Compound	Space group	System	Functional	Result
Cu	Fm-3m	cleavage through a sheet of Ti on Cu sites in the (111) plane, 4.52 Ti per nm² or 1 per 4 primitive cells of the plane, neutral cell, cut between atomic planes 2.06 Å apart	DFT-r2SCAN	unrelaxed separation energy at an opening displacement of 2.2 Å 2.854 J/m^2; unrelaxed cleavage energy at full separation 3.116 J/m^2
cubic Si	Fd-3m	cleavage through a sheet of P on Si sites in the (111) plane, 1.95 P per nm² or 1 per 4 primitive cells of the plane, neutral cell, cut between atomic planes 2.36 Å apart	DFT-r2SCAN	unrelaxed cleavage energy at full separation 2.708 J/m^2